Calculated properties

1. Mn$_{2}$PtPd (Pmmm), (110) facet, 8.9 Å thick film: BLYP (remark: not the ground state) net spin moment 2.19 μ_B/atom
2. Mn$_{2}$AuC (R$\bar{3}$m), (11$\bar{2}$0) facet, 5.8 Å thick film: r²SCAN net spin moment 1.64 μ_B/atom
3. HfZr$_{2}$Fe$_{9}$ (R$\bar{3}$m): r²SCAN net spin moment 1.50 μ_B/atom
4. VOF (Pnma), (100) facet, 10.5 Å thick film: HISS net spin moment 0.67 μ_B/atom